Calculated properties

Zr2Pt2PbSi [R3m] | GGA-PBEsol | electron effective mass m*: 0.93 m₀
HgZn2Te3 [Imm2] | LDA | electron effective mass m*: 0.05 m₀
monoclinic BeZnS2 [Cm] | GGA-PBEsol | electron effective mass m*: 0.40 m₀
monoclinic ordered Pb2SnSTe1.5Se0.5 [C2] | HSE06 (remark: doubtful) | electron effective mass m*: 0.15 m₀
rhombohedral ordered AlP0.25As0.25Sb0.5 [R3m] | r²SCAN (remark: doubtful) | electron effective mass m*: 0.36 m₀
monoclinic LiGaSSe [Cm] | rVV10 (remark: doubtful) | electron effective mass m*: 0.16 m₀
rhombohedral Li4BaP2 [R-3m] | GGA-PBEsol | electron effective mass m*: 0.41 m₀
Ca2SnPb3Te6 [C2] | HSE06 (remark: doubtful) | electron effective mass m*: 0.16 m₀
tetragonal ZnTl2Cl2 [I4/mmm] | OFR2 | electron effective mass m*: 0.35 m₀
trigonal Sn2As2STe4 [P-3m1] | HSE06 | electron effective mass m*: 0.12 m₀
orthorhombic InGa3Al2N6 [Pmm2] | GGA-PBEsol | electron effective mass m*: 0.19 m₀
As2SSe2 [C2/m] | HSE06+D3(BJ) | electron effective mass m*: 0.16 m₀